DFT results

Compound & Space group & Case & Theory & Remark & Average volume per atom [Å^3/atom] \\
\hline
La2PtO4 & No. 139 & - & PBE & - & 15 \\
GaAl2BAs4 & Cm & - & PBEsol & - & 20 \\
GeNiSi & No. 216 & under biaxial strain of -1% in the (001) plane & PBE & - & 15 \\
Sc3Al2N5 & No. 166 & under biaxial strain of -1.5% in the (0001) plane & PBE & - & 10 \\
Pt3Cd3Ga2 & No. 25 & - & PBE & - & 19 \\
AlBP2 & No. 156 & - & PBE+D3(BJ) & - & 14 \\
LiCaPb2 & No. 216 & - & PET-MAD-S 1.6 (machine-learned potential) & - & 28 \\
C13Si3 & No. 156 & - & MACE-MPA-0 (machine-learned potential) & - & 7 \\
HfTiGe2 & Pmma & -3.6% uniaxial strain along [001] & PBE & - & 18 \\
GeSi5 & No. 8 & under biaxial strain of +2.4% in the (001) plane & PET-OMAD-S (machine-learned potential) & - & 23 \\
In2Ga2AlN5 & No. 44 & - & PBE & - & 13 \\
ScCu2InO4 & No. 164 & - & LDA+U & - & 13 \\
AgCdInSb2 & Cmc21 & +1% biaxial strain in the (001) plane & PET-MAD-S 1.6 (machine-learned potential) & doubtful: it relaxed to a cell whose proportions differ from the given one's by over 8% & 27 \\
GeSi5N8 & No. 6 & under biaxial strain of +2.4% in the (010) plane & GFN1-xTB (tight binding) & - & 12 \\
HfTlAlBi2 & P-4m2 & -2.4% biaxial strain in the (100) plane & PBE & - & 32 \\
HfGeSi4N8 & No. 6 & under biaxial strain of -1.2% in the (001) plane & PBEsol & - & 12 \\